Simulation summary

- Ru₂CuAg₂ (I4/mmm): RPA@r2SCAN E_form 0.24 eV/atom
- ordered BaS₀.₂₅Se₀.₇₅ (Cmmm): DFT (PBEsol) E_form -2.09 eV/atom
- Nb₆PbSe₁₆ (Amm2): SevenNet-l3i5 (machine-learned potential) E_form -0.48 eV/atom
- SnNbHfS₆ (Cm): r2SCAN+D3(BJ) (remark: doubtful: it includes the strain energy of another functional's geometry) E_form -1.20 eV/atom